Simulation summary

crystal  symmetry  method  remark  formation energy [eV/atom]
MoRuN2  P6_3/mmc  WC  doubtful: it includes the strain energy of another functional's geometry  -0.1
Pb3CdSnS5  I4mm  DFT-PBEsol  -  -0.5